Calculated properties

Compound  Space group  Theory  Shear modulus [GPa]  Young's modulus [GPa]  Poisson ratio  Density [g/cm³]  Hydrostatic bulk modulus [GPa]  Universal anisotropy index  lab value
EuEr2S4  #62  r²SCAN  37.2  93.9  0.26  6.20  64.7  0.24  density = 6.18 g/cm³ (CaFe2O4 type, single crystal, X-ray)
CrSe2 (chromium diselenide)  #160  r2SCAN+rVV10  22.5  56.4  0.25  5.75  30.7  3.4  -
CaAgBiS3  P21/m  r²SCAN  21.1  55.1  0.31  5.34  45.4  1.1  -
Rh2IrSe6  #12  r²SCAN  57.3  146  0.28  8.33  104  0.44  -
Zr2NiCu3Al2  P3m1  r²SCAN  75.3  192  0.28  6.69  144  0.13  -
Ba2P2Se6 (barium hexaselenodiphosphate(IV))  #14  r2SCAN+rVV10  13.0  33.8  0.30  4.70  27.4  1.6  -
MnPd6Cu5  #65  r²SCAN  51.3  140  0.36  10.4  167  5.0  -
Pd4AuSn  C2/m  r²SCAN  41.5  115  0.38  12.8  165  1.3  -
Mg3PN  #62  r²SCAN  75.7  180  0.19  2.72  95.8  0.11  -
CsTlHg2Se4  I222  r2SCAN+rVV10  8.9  23.0  0.29  6.55  16.8  0.98  -
HgBeS2  #115  r²SCAN  30.8  81.4  0.32  5.83  74.6  0.42  -
La9YIn2  #123  r²SCAN  19.1  47.7  0.25  6.34  31.8  0.44  -